Q: What does r2SCAN+rVV10 give for an isolated Al atom on a single MoSe₂ layer (before reaction with the surface) (remark: this method missed its lab check)?
A: The single-atom adsorption strength relative to the gas-phase atom (higher = more strongly bound) is 1.39 eV.